Simulation summary

non-polar orthorhombic (Pbcn) Hf0.75Zr0.25O2 with Ca on 3.12% of the cation sites and compensating vacancies on 1.56% of the O sites, stress-free, one quasi-random Hf23Zr8CaO63 cell by HSE06 on r²SCAN+rVV10 geometries (remark: not checked against measurements) => E_HOMO − E_HOMO(polar Pca2_1 phase), anion-aligned -0.27 eV, conduction band minimum relative to that of the polar Pca21 phase (aligned at the anions) -0.07 eV